Simulation summary

Task: estimate the DFT (r2SCAN) result for YbFe2O4 in R-3m.
Answer: cohesive energy 5.49 eV per atom

Q: What does RPA give for Pd2Si in P-62m (on the r2SCAN structure)?
A: The cohesive energy is 4.55 eV per atom.

Q: What does r²SCAN+rVV10 give for LaCu2 in P6/mmm?
A: The cohesive energy is 4.34 eV per atom.

Q: What does DFT (r2SCAN) give for LiMgVO4 in Cmcm?
A: The cohesive energy is 5.50 eV per atom.

Q: What does DFT (r2SCAN) give for BaGa4Se7 (BGSe) in Pc?
A: The cohesive energy is 3.62 eV per atom.

Q: What does DFT (r2SCAN) give for LuNiSi3 in Cmmm?
A: The cohesive energy is 5.26 eV per atom.

Q: What does r²SCAN+rVV10 give for YAuGe in P63mc?
A: The cohesive energy is 5.00 eV per atom.

Task: estimate the diffusion Monte Carlo result for cubic disodium sulfide (r²SCAN-relaxed geometry).
Answer: cohesive energy 3.00 eV per atom
As measured, it has a cohesive energy of 2.94 eV per atom (heats of formation).